[r²SCAN] La₆IrSn₂ (P6̄2m, no. 189), (101̄0) slab, 22.0 Å thick film: density of states within about 0.2 eV of the Fermi energy = 0.990 states/eV per atom
[HSE06] WMoSiGe3 (Cm), (010) surface, 8.2 Å film: density of states within about 0.2 eV of the Fermi energy = 0.476 states/eV per atom
[HSE06] SrCa₂Ga₂ (P4/mbm, no. 127) (remark: doubtful): density of states within about 0.2 eV of the Fermi energy = 0.414 states/eV per atom
[PBEsol] Pt₂PdNi₃ (P3m1, no. 156): density of states within about 0.2 eV of the Fermi energy = 1.578 states/eV per atom, spin polarization near E_F = -64.60 %, G_VRH = 95.01 GPa, E_Hill = 251.5 GPa, elastic modulus C11 = 399.5 GPa, elastic modulus C12 = 179.0 GPa
[r²SCAN] La₂IrRhB₂N₂ (P4̄m2, no. 115), (001) slab, 7.5 Å thick film: density of states within about 0.2 eV of the Fermi energy = 0.276 states/eV per atom
[MGGAC] Ag₂CrBr₆ (R3̄, no. 148), free-standing 2D crystal, number of layers: 2: density of states within about 0.2 eV of the Fermi energy = 0.732 states/eV per atom, spin polarization near E_F = 69.69 %, largest single-site spin moment (m_max) = 3.028 μB
[HSE06] CaMgAuAl (C2/m), (110) surface, 8.1 Å film: density of states within about 0.2 eV of the Fermi energy = 0.440 states/eV per atom
[BEEF-vdW] LaCuIrGe2 (I-4m2): density of states within about 0.2 eV of the Fermi energy = 0.698 states/eV per atom